DFT results

Task: estimate the DFT-PBE result for GaPtOsMn (R3m) (+1.5% axial strain in the [0001] direction).
Answer: V/N 14.4 Å³ per atom

Task: estimate the HSE03 result for La<sub>4</sub>MgP<sub>4</sub>O (P-43m).
Answer: calculated smallest direct gap 0.484 eV

Task: estimate the DFT-PBEsol result for GaAsP<sub>2</sub>Se<sub>6</sub> (P2<sub>1</sub>) (biaxial ε<sub>∥</sub> = -2%, (100) plane).
Answer: a 6.657 Å, b-axis lattice constant 7.275 Å, unit cell dimension c 9.501 Å, crystal density 4.913 g/cm3, avg. NN distance r<sub>NN</sub> 2.302 Å and shortest Se–neighbor distance in the first coordination shell 2.153 Å

Q: What does DFT-PBEsol give for ordered Ga<sub>0.5</sub>Al<sub>1.5</sub>O<sub>3</sub> (R3)?
A: The average electron effective mass is 0.38 mₑ.